Calculated properties

Compound	Space group	System	Functional	Remark	Result
Mg3Pt2Au	P4/mmm	-	HSE12s	-	electronic DOS in a window of about ±0.4 eV centered on the Fermi energy 0.212 states/eV per atom
Y2Pt2Bi	P4/mbm	neutral Y vacancy, 30-atom cell	SOGGA	-	electronic DOS in a window of about ±0.4 eV centered on the Fermi energy 0.455 states/eV per atom
ZrTi6Ge4	No. 166	-	vdW-DF2	-	electronic DOS in a window of about ±0.4 eV centered on the Fermi energy 0.986 states/eV per atom
NdFe4Al8	I4/mmm	-	PBEsol	-	electronic DOS in a window of about ±0.4 eV centered on the Fermi energy 1.005 states/eV per atom; spin polarization near EF 21.47 %; largest local spin magnetic moment μ_spin 2.851 μB
Ca2Cu4ZnSi3	P-4m2	neutral Zn-on-Cu antisite (site 2 of 3), 30-atom cell	PBEsol	-	electronic DOS in a window of about ±0.4 eV centered on the Fermi energy 0.386 states/eV per atom
Hf2CrSi2	No. 127	-	N12	-	electronic DOS in a window of about ±0.4 eV centered on the Fermi energy 0.545 states/eV per atom
Mn2Ni9Sb	No. 123	neutral Sb on the Mn site, 48-atom host supercell	GAM	-	electronic DOS in a window of about ±0.4 eV centered on the Fermi energy 0.823 states/eV per atom; spin polarization near EF -25.79 %; total spin magnetic moment of the cell 37.55 μB; largest local spin magnetic moment μ_spin 3.595 μB
Chevrel-phase YMo6S8	-	neutral Y interstitial, 30-atom host supercell	SOGGA	doubtful: the average over energy may be far from the value at the Fermi level itself, and can even change the other way	electronic DOS in a window of about ±0.4 eV centered on the Fermi energy 0.198 states/eV per atom
Na2MgIrO4	No. 10	-	r2SCAN	-	electronic DOS in a window of about ±0.4 eV centered on the Fermi energy 0.310 states/eV per atom; spin polarization near EF -70.57 %; largest local spin magnetic moment μ_spin 0.532 μB
CrB-type YSi	-	substitutional Pt impurity at the Y site, Pt doping level: 6.25%	r²SCAN+SOC	-	electronic DOS in a window of about ±0.4 eV centered on the Fermi energy 0.490 states/eV per atom
L12 TiPd3	Pm-3m	As substituting for Pd, 1 in 24	LDA	-	electronic DOS in a window of about ±0.4 eV centered on the Fermi energy 0.944 states/eV per atom
BaCu2Ga5	No. 12	-	r2SCAN	-	electronic DOS in a window of about ±0.4 eV centered on the Fermi energy 0.293 states/eV per atom
W2Mo4C5Si	P3m1	-	optB88-vdW	-	electronic DOS in a window of about ±0.4 eV centered on the Fermi energy 0.349 states/eV per atom
MnIr3	No. 139	neutral Ir-site vacancy (site 1 of 2), 32-atom host supercell	r2SCAN	-	electronic DOS in a window of about ±0.4 eV centered on the Fermi energy 0.848 states/eV per atom; spin polarization near EF -4.57 %; total spin magnetic moment of the cell 1.145 μB; largest local spin magnetic moment μ_spin 3.718 μB
CrFe2PtPd2	No. 12	-	r2SCAN	-	electronic DOS in a window of about ±0.4 eV centered on the Fermi energy 0.842 states/eV per atom; spin polarization near EF -4.29 %; largest local spin magnetic moment μ_spin 3.187 μB
HfTi2Si2	P4/mbm	neutral C interstitial, 30-atom cell	r²SCAN+SOC	-	electronic DOS in a window of about ±0.4 eV centered on the Fermi energy 0.586 states/eV per atom